First-principles data

crystal; symmetry; case; method; remark; result
tetragonal copper cadmium germanium selenide; -; Ru_Cd defect, 1 in every 4 substituted; DFT-PBEsol; -; ΔE_sub 2.16 eV
NbW2MoTe8; Pmm2; I substituting for Te (next to 1 Nb and 2 W), 1 in 16; DFT (LDA); -; ΔE_sub -0.84 eV
hexagonal perovskite barium nickel trioxide; -; Cu_Ni defect, 1 in every 6 substituted; M06-SX; -; "computed HOMO-LUMO gap 1.522 eV; net μ_spin per cell 1 μB; maximum local spin moment 0.424 μB"
RbLi2F3; Immm; (100) surface, 3.8 Å film; DFT-HSE06; -; CBM depth below vacuum 0.85 eV
SrZrPd2; P4/mmm; neutral Zr vacancy, 32-atom cell; DFT-r2SCAN; -; electronic density of states near the Fermi level (within about 0.4 eV) 0.577 states/eV per atom
Ag1 Al2 Li1 S4; #82; -; DFT-HSE06; -; "shear modulus (VRH average) 23.95 GPa; Hill-averaged Young's modulus 62.91 GPa; elastic tensor component C11 78.54 GPa; elastic tensor component C12 41.40 GPa; elastic tensor component C13 48.11 GPa; elastic tensor component C33 73.58 GPa"
ordered Ge1.5Si3.5C; #156; neutral C_i defect, calculated in a cell of 36 atoms; r2SCAN+D3(BJ); doubtful: the cells may differ in a second way, such as a distortion that only some of them made, so their differences needn't come from the stated change; electronic density of states near the Fermi level (within about 0.4 eV) 0.124 states/eV per atom
Ni2CuSb; Fm-3m; (110) surface, 6.3 Å film; HSE12s+SOC; -; electronic density of states near the Fermi level (within about 0.2 eV) 0.299 states/eV per atom
Mo6 V1 W5; #71; Nb_Mo defect (next to 2 V and 6 W), 1 in every 12 substituted; r2SCAN+SOC; doubtful: it includes the strain energy of another functional's geometry; ΔE_sub -0.05 eV
RuRhZnSn; F-43m; Ag substituting for Zn, 1 in 8; DFT-r2SCAN; -; electronic density of states near the Fermi level (within about 0.4 eV) 0.379 states/eV per atom
Al5 Rh1; #140; -; vdW-DF-cx; -; electronic density of states near the Fermi level (within about 0.4 eV) 0.325 states/eV per atom
Co1 Fe6 Ni4 Pt1; #8; -; DFT-r2SCAN; -; "electronic density of states near the Fermi level (within about 0.4 eV) 0.740 states/eV per atom; spin polarization near EF -64.15 %; maximum local spin moment 3.031 μB"